Calculated properties

defect chalcopyrite ZnGa2Se4 [I-4]; r²SCAN, of the electrons alone, at long wavelengths; birefringence 0.028; refractive index n 2.613
CsNaCuI3 [Cmcm]; r²SCAN, of the electrons alone; birefringence 0.065; refractive index n 1.907